harmonic transition-state theory on RPBE//rev-vdW-DF2 run on MoNCl₄_ads + H_ads → MoNCl₃_ads + HCl_ads on Mo₂N(001) (β phase, Mo/N-terminated) (remark: the saddle is only one stage's, and another may be higher; DFT didn't follow the whole path; the saddle is mainly another motion than the bond's breaking) finished: base-10 logarithm of the per-site forward rate constant in s⁻¹ at 200 °C and unit coverages = -18.8, base-10 logarithm of the per-site forward rate constant in s⁻¹ at 300 °C and unit coverages = -13.1, base-10 logarithm of the per-site forward rate constant in s⁻¹ at 400 °C and unit coverages = -9.2, log10 of the site-normalized backward rate constant in s⁻¹ at unit coverages, 300 °C = -5.6
r2SCAN+rVV10 run on rutile TiO₂ with 1 Ti replaced by Sc and 1 by V in a supercell of 8 formula units, lowest arrangement found, stress-free, space group P1, the ideal rutile cell's axes a ≤ b (remark: not checked against measurements) finished: lattice parameter a = 4.620 Å, unit-cell edge length b = 4.623 Å, unit cell parameter c = 2.969 Å, V/Z = 31.70 Å³, maximum absolute deviation of the lattice angles α, β, γ from 90° = 0.6 degrees
rev-vdW-DF2 run on Si₀.₂₅Ge₀.₇₅(001)-(2×1) with all other surface sites capped by H, band of the antisymmetric deformation of GeH3 bonded to Si (4 modes per cell) at the reacting site after the step Ge2H6(g) → GeH3* + GeH3* (at the two atoms of one dimer (bare Si and bare Si)), 2.5 nm² cell (remark: the product may have lower forms) finished: intensity-weighted ⟨ν̃_harm⟩ = 847 cm-1
transition-state theory on r2SCAN+rVV10 run on amorphous HfO₂ with 6.7×10¹⁴ OH/cm², butanal adsorbed, 1.19 nm² cell, gas at 10 Pa (remark: not checked against measurements; one patch of a glass that a learned potential made) finished: log10 of the equilibrium fractional coverage by the intact molecule at 250 °C, ignoring reactions = -2.7
one-shot HSE06 on r2SCAN+rVV10 orbitals and geometries run on a free-standing (110) film of 6 cation layers cut from tetragonal (P42/nmc) ZrO2, indexed on a 3.6 × 3.6 × 5.2 Å cell, with 2 HCl taken up on each face per 26 Å² cell (remark: not checked against measurements; it may have no barrier to the lower form; sensitive to the arrangement of H; only metastable; the k-mesh can miss a band edge) finished: χ (bulk CBM, two-surface average) = 3.90 eV
rev-vdW-DF2 run on Ni(CH₂CHCH)/δ-Ni₂Si(100) (Ni-terminated, axes b < a < c) finished: r_max(C–H), adsorbate-internal bonds = 1.14 Å, C–C bond distance in the adsorbate = 1.43 Å
rev-vdW-DF2 run on Br-transfer step from adsorbed MoBr₂ to the Mo(111) surface, MoBr₂* → MoBr* + Br* (remark: the saddle is mainly another motion than the bond's breaking) finished: length of the breaking Mo-Br bond in the transition state = 3.17 Å, absolute value of the transition-state imaginary frequency, frozen slab = 37 cm-1, net adsorbate charge at the transition state from Bader analysis = -0.98 e, ΔZPE‡ (forward) = -0.01 eV
optB88-vdW//rev-vdW-DF2 run on C–O bond scission of adsorbed CO to C* and O* on Ru(0001) (remark: not checked against measurements) finished: reaction energy at infinite separation of the adsorbed species = -0.18 eV
r2SCAN+rVV10 run on Si(111) with a monolayer of H (one on each outermost Si atom), etch step (*Si)GeCl3 → *SiCl + GeCl2(g) (GeCl2 leaving), 1.15 nm² cell (remark: its k-points omit Γ, so the gap may be too wide) finished: highest occupied orbital energy of the initial slab on the absolute vacuum scale = -5.73 eV, slab LUMO energy vs. vacuum before the reaction step = -4.30 eV, E_HOMO − E_vac of the slab (after the step, any gaseous product desorbed) = -5.25 eV
r2SCAN + one-dimensional multiphonon theory with HSE06 coupling run on hexagonal lanthanum(III) oxide, Mn dopant on a La site (MnLa), net spin 2 μB at charge +2 and 3 μB at charge +1 (remark: one charge is never the lowest (negative U); the host also self-traps holes; such values missed their lab check badly, and real capture can be far faster) finished: hole-capture cross section of the +1 charge state at 300 K, direct multiphonon process = 4.4e-17 cm²
ωB97M-V/SMD//B3LYP-D4 run on second transition state in the aqueous cleavage of the Si-O bond of SiF2-O in the ring SiF2O(SiH2O)2 (a cluster model of strained SiO2) by HF with H3O⁺, 3 further explicit waters, etchant at 1 mol/L, its parts already together, associative path; at this point: H transfer finished: Wiberg bond index of the Si–O bond to the leaving group = 0.44, q_IAO(central Si) = 2.02 e, q_IAO(leaving O) = -0.90 e
RPBE run on Re2C [P63/mmc] (remark: not checked against measurements) finished: G/A (ballistic) across (0001) = 0.897 ×10¹⁵ S/m², G/A (ballistic) across (10-10) = 0.501 ×10¹⁵ S/m², G/A (ballistic) across (11-20) = 0.497 ×10¹⁵ S/m², G/A (ballistic) across (10-11) = 0.561 ×10¹⁵ S/m², ⟨G/A⟩ in the ballistic limit, averaged over all plane normals = 0.678 ×10¹⁵ S/m²
r2SCAN+rVV10 run on organosilicate glass (SiCOH) with one methyl group to three Si (modelled as Si30C10O55H30), one H2O molecule, at one cell's lowest site, centred 2.47 Å from the nearest atom of the undisturbed glass, closest contact H to O 1.90 Å, at rest (remark: the glass is a bond-switching model) finished: molecular Bader charge = -0.02 e, largest bond distance within the molecule = 0.972 Å, maximum host-atom displacement = 0.11 Å, deformation energy of the glass = 0.04 eV
transition-state theory on r2SCAN+rVV10 run on phosphosilicate glass with one P to eight Si (modelled as Si32P4O74), reaction P=O + NH3 → P(NH2)-OH of one molecule with one P=O bond, at one 1.45 Å bond picked for a low transition state and for a low product, with the attacked P bonded to 4 O, and the double bond's O to 1 P (remark: not checked against measurements; the glass is a bond-switching model; other bonds change too; may be several orders of magnitude too high; no tunnelling or back reaction) finished: log10 of the rate in s⁻¹, normalized per bond, at the equilibrium gas loading for 1 bar and 25 °C = -18.0
r2SCAN run on N on O's site in amorphous InGaZnO4, at an O site originally bonded to Ga at 1.83 Å, Zn at 1.93 Å, Zn at 1.96 Å (remark: a learned potential made the glass; not checked against measurements, and a related check on crystals missed; a single hole may be bound too weakly; one site in one model; includes a lasting rearrangement of the glass) finished: transition level ε(1+/0) measured down from the CBM = 1.31 eV, transition level ε(1+/0) measured from the VBM = 0.12 eV
PBEsol run on alpha-Al2O3 [R-3c], Sr on Al's site, charge -1, Sr relaxed off the site finished: strontium–oxygen separation (3 closest O atoms neighbouring Sr or its initial position) = 2.13 Å, Sr–O stretching force constant for the 3 nearest O atoms among the neighbors of Sr and of its initial site = 13.8 eV/Å², d(Sr–O) for the 4th–6th nearest O atoms among those neighbouring Sr or its original site = 2.45 Å, stretching constant k(Sr–O) for the 4th–6th nearest O among atoms neighboring Sr or its starting site = 2.7 eV/Å²
r2SCAN+rVV10 run on wurtzite AlN with Sc on 41.7% of the cation sites, (0001) film at 0% biaxial strain, one quasi-random Al28Sc20N48 cell (remark: this method missed its lab check; functionals disagree widely) finished: thickness-extensional coupling factor squared, k_t² = 28.4 %
one-shot HSE06 on r2SCAN+rVV10 orbitals and geometries run on a free-standing (111) film of 5 cation layers cut from monoclinic (P21/c) Hf0.5Zr0.5O2, Hf and Zr in alternate planes, with 2 × (O replaced by NH) on each face per 49 Å² cell (remark: not checked against measurements; sensitive to the arrangement of H; the k-mesh can miss a band edge) finished: χ (bulk CBM, two-surface average) = 1.60 eV
r2SCAN-D4/SMD//B3LYP-D4 run on splitting of the Sn–N bond of Sn(OH)₃-NHSn(OH)₃ (a molecular model of the oxidised surface of tin nitride) on reaction with HCl in water, 3 further explicit waters, etchant at 1 mol/L, its parts already together, a path on which the metal first binds the new group (remark: this method missed its lab check; the change with temperature is unreliable; the metal has fewer neighbors than in many solids, so may react far more easily than its film; the metal may hold too few waters; ωB97M-V's barriers on metals are below measured ones; forms with a further bridge, which can be much lower, were left out) finished: log10 of the per-bond transition state theory rate in s⁻¹ at 80 °C with 1 M preformed etchant complex = 4.8
optB88-vdW//r2SCAN+rVV10 run on amorphous TiO2 with 4.1 OH per nm², reaction [C5H7O2]* + MoCl5 → Cl* + [C5H7O2]MoCl4* at a full inhibitor layer of acetylacetone (enol) (bound by Hacac + OH* → C5H7O2* + H2O; 2.0 per nm²), 1.46 nm² cell (remark: not checked against measurements; in the adsorbed product the ligand only bridges to the surface; one patch of a glass that a learned potential made) finished: ΔE_rxn (separated reactants → adsorbed products) = -1.17 eV
HSE06 (relaxed in HSE06) run on oxygen vacancy in amorphous mixed In–Zn oxide, metal ratio In:Zn = 1:2, 156-atom sample no. 2, Fermi level at the conduction band minimum, against ½O2 (remark: a learned potential made the glass; not checked against measurements; corrected for the glass's own relaxation) finished: E_f + Em (lowest formation energy, long-range migration barrier), q = +2 = 2.75 eV
PBEsol (partly with r2SCAN force constants) + T-matrix run on diamond (carbon), Hf substitutional (HfC), neutral (remark: not checked against measurements; from a small supercell, whose images affect the defect strongly) finished: resonant frequency of phonon–defect scattering = 3.8 THz
scalar-relativistic r2SCAN run on isolated system of one neutral chlorine atom and one neutral silver atom, lowest electronic state found, classical scattering by the repulsive part of the potential, Cl striking Ag at rest, by laboratory energy (remark: not checked against measurements) finished: Sn(E = 133 eV) = 189 eV Å², Sn(E = 399 eV) = 354 eV Å², Sn(E = 1329 eV) = 637 eV Å², Sn(E = 3986 eV) = 930 eV Å²
PBEsol on r2SCAN geometries run on Ta (tantalum metal) [Im-3m], CTB on (112), after sliding sideways from the ideal structure, under 2% compressive biaxial strain in the plane (remark: not checked against measurements) finished: fault energy per unit area = 272 mJ/m²
HSE06-D3(BJ)//r2SCAN+rVV10 run on amorphous WO₃, OH coverage 4.1 nm⁻² (native WOx model), reaction [C4H10O3P]* + Ru(tmm)(CO)3 → [C4H10O3P]Ru(tmm)(CO)2* + CO (Ru(tmm)(CO)3 = tricarbonyl(trimethylenemethane)ruthenium) at a full inhibitor layer of butylphosphonic acid (bound by BuPO3H2 + OH* → PC4H10O3* + H2O; 1.4 per nm²), less one molecule per cell,, 1.46 nm² cell (remark: not checked against measurements; an unconfirmed saddle; one patch of a glass that a learned potential made) finished: TS energy relative to separated reactants = 1.49 eV, activation energy Ea referenced to the adsorbed state = 2.35 eV
PBEsol run on β-Si3N4 [P63/m], Zn on Si's site, charge -2 (remark: its small supercell probably lowers the symmetry) finished: on-site IFC of Zn (softest axis) = 13.2 eV/Å², intermediate principal value of the onsite force-constant tensor Φii of the zinc atom = 15.2 eV/Å², on-site force constant of Zn along the stiffest direction = 17.9 eV/Å²
r2SCAN+rVV10//rev-vdW-DF2 run on H-transfer step from adsorbed CH₂CHCH to the Ir(111) surface, CH₂CHCH* → CH₂CHC* + H* (remark: not checked against measurements) finished: reaction energy at infinite separation of the adsorbed species = -0.25 eV
r2SCAN-D4//PBE0-D3(BJ) run on gas-phase reaction Ir(EtCp)(cod) + HF → IrF(cod) + EtCpH, cod: 1,5-cyclooctadiene (remark: not checked against measurements; the saddle lies below the separated products; the barrier from the reactants' complex may be much higher) finished: HTS − ΣH(separated reactants) at 298 K, one step = 64.1 kJ/mol
CCSD(T)//ωB97X-D3(BJ) run on reaction MoO₂(OH)(g) + e⁻ → MoO₂(g) + OH⁺(g) + 2e⁻ (remark: not checked against measurements; some of this molecule's thresholds have a large triples correction) finished: thermodynamic threshold (T = 0 K) = 17.86 eV
B2GP-PLYP-D3(BJ)//ωB97X-D3(BJ) run on gas-phase dissociative electron attachment e⁻ + RhMeCl → RhCl⁻ + CH3 (remark: not checked against measurements) finished: thermodynamic threshold (T = 0 K) = 0.73 eV
HISS run on substitutional N on the O site in amorphous Ga-Zn-O (Ga:Zn = 1:5), at an O site originally bonded to Zn at 1.90 Å, Zn at 1.95 Å, Zn at 1.99 Å, Zn at 2.06 Å (remark: a learned potential made the glass; not checked against measurements, and a related check on crystals missed; one site in one model) finished: transition level ε(1+/1-) measured down from the CBM = 1.67 eV, transition level ε(1+/1-) measured from the VBM = 1.73 eV
PBEsol ΔSCF on HSE06 geometries run on o-HfO₂(100) on a-SiO₂, O atom (bonded to 2 Si at 1.62 Å with an angle of 121°; 6.2 Å into the amorphous SiO2 from the interface) in a stack (remark: atoms' shifts narrowly missed their lab check; one small model of the interface; includes this model's interface dipole) finished: O 1s binding energy minus its mean value inside the orthorhombic HfO₂ = 1.67 eV, initial-state part of the O 1s shift (relative to the mean line inside the orthorhombic HfO2) = -0.04 eV, final-state (screening) part of the O 1s shift (relative to the mean line inside the orthorhombic HfO2) = 1.71 eV